Calculated properties

In2AlN3 [I-4m2] was studied in GGA-PBE (remark: without LO-TO splitting), where its highest zone-center phonon frequency equals 627 cm⁻¹.